Simulation summary

a free-standing (001) film of 6 cation layers cut from polar orthorhombic (Pca21) HfO2, polar axis c, 1×2 cell, with 2 × (OH⁻ added on the positive face and H⁺ added on the negative face) per 52 Å² cell / r2SCAN+rVV10 (remark: not checked against measurements) / average cation Bader charge in cation layer 1 (counted from the positive polar surface) 2.61 e / average cation Bader charge in cation layer 2 (counted from the positive polar surface) 2.65 e / average cation Bader charge in cation layer 3 (counted from the positive polar surface) 2.66 e / average cation Bader charge in cation layer 4 (counted from the positive polar surface) 2.66 e / average cation Bader charge in cation layer 5 (counted from the positive polar surface) 2.66 e / average cation Bader charge in cation layer 6 (counted from the positive polar surface) 2.61 e
free-standing Hf₀.₅Zr₀.₅O₂ slab (parent phase: monoclinic P21/c, orientation: (001), cation layers: 4), Hf and Zr in alternate planes, with 2 H2O taken up on each face per 27 Å² cell / r2SCAN+rVV10 (remark: not checked against measurements; sensitive to the arrangement of H) / mean Bader charge of the cations in cation layer 1 from the higher-vacuum-level face 2.66 e / mean Bader charge of the cations in cation layer 2 from the higher-vacuum-level face 2.66 e / mean Bader charge of the cations in cation layer 3 from the higher-vacuum-level face 2.66 e / mean Bader charge of the cations in cation layer 4 from the higher-vacuum-level face 2.66 e